First-principles data

When the reaction Si-N + HF → Si-F + H-N of one molecule with one Si-N bond in amorphous hydrogenated silicon carbonitride (a-SiCN:H) containing 21 at.% hydrogen (Si46N32C26H28 model) (at one 1.79 Å bond picked as typical, with the attacked Si bonded to 3 N and 1 C, and the leaving N to 3 Si at angles of 116° and 120° to the bond, before the molecule comes) is calculated with r2SCAN+rVV10 (remark: the glass is a bond-switching model), the Bader charge of the attacked Si is 3.01 e and the Bader charge of the leaving N is -2.29 e.
When the reaction Si-C + H2O → Si-OH + H-C of one molecule with one Si-C bond in amorphous hydrogenated silicon carbonitride (a-SiCN:H) containing 39 at.% hydrogen (Si36N22C28H54 model) (at one 1.85 Å bond picked as typical, with the attacked Si bonded to 1 H, 1 N and 2 C, and the leaving C to 1 H and 3 Si at angles of 106°, 110° and 116° to the bond, before the molecule comes) is calculated with r2SCAN+rVV10 (remark: the glass is a bond-switching model), the Bader charge of the attacked Si is 2.83 e and the Bader charge of the leaving C is -2.12 e.
When the reaction Si-O + HBr → Si-Br + H-O of one molecule with one Si-O bond in amorphous SiO2 (at one 1.63 Å bond picked for a low transition state, with the attacked Si bonded to 4 O, and the leaving O to 2 Si at an angle of 122° to the bond, with the molecule beside it, before it reacts) is calculated with r2SCAN+rVV10 (remark: a learned potential made the glass), the Bader charge of the attacked Si is 3.25 e, the Bader charge of the leaving O is -1.63 e, the Bader charge of the molecule's Br is -0.15 e and the Bader charge of the transferred H is 0.17 e.
We ran r2SCAN+rVV10 on the reaction Si-O + NH3 → Si-NH2 + H-O of one molecule with one Si-O bond in fluorosilicate glass (SiOF) with 7% F (modelled as Si36F8O68) (at one 1.62 Å bond picked as typical, with the attacked Si bonded to 4 O, and the leaving O to 2 Si at an angle of 150° to the bond, at the transition state) (remark: the glass is a bond-switching model) and found that its Bader charge of the attacked Si is 3.23 e, its Bader charge of the leaving O is -1.53 e, its Bader charge of the molecule's N is -1.54 e and its Bader charge of the transferred H is 0.57 e.
We ran r2SCAN+rVV10 on the reaction Si-O + HCl → Si-Cl + H-O of one molecule with one Si-O bond in non-crystalline SiO2 with 1 mol of OH per 6 mol of Si (simulation cell Si36O75H6) (in the final state, for one site chosen for a low-lying TS (bond length 1.64 Å, attacked Si neighbors: 4 O, leaving O neighbors: 2 Si, Si–O–Si angle: 125°)) (remark: the glass is a bond-switching model) and found that its Bader charge of the attacked Si is 3.20 e, its Bader charge of the leaving O is -1.48 e, its Bader charge of the molecule's Cl is -0.75 e and its Bader charge of the transferred H is 0.66 e.
We ran r2SCAN+rVV10 on the reaction Si-N + NH3 → Si-NH2 + H-N of one molecule with one Si-N bond in amorphous Si3N4 network (final state of the reaction at one typical site: 1.74 Å bond, attacked Si with 4 N neighbors, leaving N with 3 Si neighbors, angles to the bond 118° and 124°) (remark: a learned potential made the glass; other bonds change too; the attacked bond doesn't fully break) and found that its Bader charge of the attacked Si is 3.09 e, its Bader charge of the leaving N is -2.02 e, its Bader charge of the molecule's N is -1.66 e and its Bader charge of the transferred H is 0.46 e.
When the reaction Si-N + NH3 → Si-NH2 + H-N of one molecule with one Si-N bond in SiOCN glass (H atomic fraction 11%, model stoichiometry Si40O40N18C10H14) (at one 1.77 Å bond picked as typical, with the attacked Si bonded to 1 O and 3 N, and the leaving N to 3 Si at angles of 119° and 122° to the bond, at the transition state) is calculated with r2SCAN+rVV10 (remark: the glass is a bond-switching model; the highest of 2 saddles), the Bader charge of the attacked Si is 3.08 e, the Bader charge of the leaving N is -2.10 e, the Bader charge of the molecule's N is -1.54 e and the Bader charge of the transferred H is 0.49 e.
When the reaction Si-N + HF → Si-F + H-N of one molecule with one Si-N bond in amorphous Si2N2O network (at one 1.75 Å bond picked as typical, with the attacked Si bonded to 2 O and 2 N, and the leaving N to 3 Si at angles of 131° and 132° to the bond, at the transition state) is calculated with r2SCAN+rVV10 (remark: a learned potential made the glass), the Bader charge of the attacked Si is 3.18 e, the Bader charge of the leaving N is -2.10 e, the Bader charge of the molecule's F is -0.81 e and the Bader charge of the transferred H is 0.56 e.
When the reaction Si-N + HF → Si-F + H-N of one molecule with one Si-N bond in Si-rich a-SiN:H with 13 at.% H (Si52N56H16 model) (at one 1.71 Å bond picked as typical, with the attacked Si bonded to 1 H and 3 N, and the leaving N to 3 Si at angles of 115° and 118° to the bond, before the molecule comes) is calculated with r2SCAN+rVV10 (remark: the glass is a bond-switching model), the Bader charge of the attacked Si is 3.00 e and the Bader charge of the leaving N is -2.34 e.
When the reaction Si-O + H2O → Si-OH + H-O of one molecule with one Si-O bond in bridged organosilica glass (SiCOH) with 25% CH2 and 75% O bridges (simulated as Si32C16O48H32) (at one 1.62 Å bond picked for a low product, with the attacked Si bonded to 4 O, and the leaving O to 2 Si at an angle of 162° to the bond, with the molecule beside it, before it reacts) is calculated with r2SCAN+rVV10 (remark: the glass is a bond-switching model), the Bader charge of the attacked Si is 3.28 e, the Bader charge of the leaving O is -1.64 e, the Bader charge of the molecule's O is -1.26 e and the Bader charge of the transferred H is 0.62 e.
When the reaction Si-CH3 + H2O → Si-OH + CH4 of one molecule with one Si-CH3 bond in organosilicate glass (SiCOH) with one methyl group to each Si (modelled as Si22C22O33H66) (at one 1.84 Å bond picked as typical, with the attacked Si bonded to 3 O and 1 C, and the leaving C to 3 H and 1 Si at angles of 111°, 111° and 111° to the bond, before the molecule comes) is calculated with r2SCAN+rVV10 (remark: the glass is a bond-switching model), the Bader charge of the attacked Si is 3.16 e and the Bader charge of the leaving C is -0.76 e.
We ran r2SCAN+rVV10 on the reaction Si-O + H2 → Si-H + H-O of one molecule with one Si-O bond in organosilicate glass (SiCOH) with two methyl groups to three Si (modelled as Si27C18O45H54) (at one 1.63 Å bond picked for a low transition state, with the attacked Si bonded to 3 O and 1 C, and the leaving O to 2 Si at an angle of 134° to the bond, before the molecule comes) (remark: the glass is a bond-switching model) and found that its Bader charge of the attacked Si is 3.14 e and its Bader charge of the leaving O is -1.64 e.